{"compound": "the reaction RuH2(PF3)* → RuH2* + PF3* on Ru(0001)", "method": "optB88-vdW//rev-vdW-DF2", "remark": "the same calculation in rev-vdW-DF2 missed its lab check; an earlier saddle may be higher", "activation energy from the adsorbed reactant [eV]": 0.12}
{"compound": "dissociation of adsorbed CH₃CH₂CH into adsorbed CH₃CH₂C and H on Mo(321)", "method": "optB88-vdW//rev-vdW-DF2", "remark": "the same calculation in rev-vdW-DF2 missed its lab check", "activation energy from the adsorbed reactant [eV]": 0.34}